Simulation summary

LDA run on Sn2BiNbO6 (R3), sheet, 2 layers (remark: doubtful) finished: electron affinity χ = 3.30 eV